First-principles data

According to DFT-r2SCAN, Y6NbO12 in #148 has a cell volume per atom of 13.5 Å³ per atom. According to DFT-PBEsol, Ca2LaYMg4Si4 in #12 has a bulk modulus of 58 GPa. At the HSE12 level, BaAgCuBi2 in #129 shows a mean density of states in a window of roughly ±0.2 eV centred on EF of 0.272 states/eV per atom. At the PET-OMAD-S (machine-learned potential) level, ordered ScP0.25As0.25Sb0.5 in #10 shows a cell volume per atom of 21.5 Å³ per atom. At the DFT-PBEsol level, Ba2Ir2Al7Cd in #10 shows a cell volume per atom of 21.4 Å³ per atom. At the PBEsol0 level, MnGe7SeTe7 in #8 shows a largest local spin magnetic moment μ_spin of 4.475 μ_B. According to HSE06+D3, Bi2Se2Te in #160 (+3% isotropic strain within the (0001) plane) has a cell length a of 4.336 angstrom, a lattice constant c of 29.03 angstrom, a crystal density of 7.415 g/cm3, an average nearest-neighbor distance of 2.987 angstrom, a minimum first-shell distance around Se of 2.891 angstrom and a d_max from Se to its first coordination shell of 3.121 angstrom. Measurements on unstrained Bi2Se2Te (skippenite, R-3m) find a density of 7.94 g/cm³ (calculated from X-ray cell). According to OFR2, Pd5SnTe2 in I4/mmm (+1% biaxial strain in the (001) plane) has a mean density of states in a window of roughly ±0.2 eV centred on EF of 0.421 states/eV per atom. At the PET-OMat-S (machine-learned potential) level, InB3P3As in Cm (+1% biaxial strain in the (001) plane, other dimensions held) shows an E(ε) − E(0) of 2.479 meV/atom and a half-trace of the in-plane stress tensor (compression negative) of 2.473 GPa. According to DFT-r2SCAN, YWO4 in #65 has a cell volume per atom of 13.0 Å³ per atom. At the DFT-PBEsol level, Fe13Ni in Amm2 (+0.75% biaxial strain in the (100) plane) (remark: doubtful) shows a net magnetic moment μ of 0.10 μB per atom. At the PET-OMat-S (machine-learned potential) level, ZrCu4Mg in #216 shows a bulk modulus of 107 GPa.